First-principles data

Task: estimate the GGA-PBEsol result for SnSi5 in I-4m2.
Answer: enthalpy of formation 0.09 eV/atom

Task: estimate the r²SCAN result for HfTi2NbN4 in P-6m2.
Answer: enthalpy of formation -1.68 eV/atom

Task: estimate the GGA-PBEsol result for TiPtSi in F-43m.
Answer: enthalpy of formation -0.99 eV/atom

Q: What does vdW-DF-cx give for TaNbC2 in P4/mmm?
A: The enthalpy of formation is -0.72 eV/atom.

Task: estimate the GGA-PBEsol result for RuMoCSi in P3m1.
Answer: enthalpy of formation -0.02 eV/atom

Q: What does GGA-PBEsol give for HfTi3C4 in Pm-3m?
A: The enthalpy of formation is -0.89 eV/atom.

Q: What does GGA-PBE give for Ga2NP in Pmc21?
A: The enthalpy of formation is -0.29 eV/atom.

Task: estimate the r²SCAN result for WMoCSi in P3m1.
Answer: enthalpy of formation -0.04 eV/atom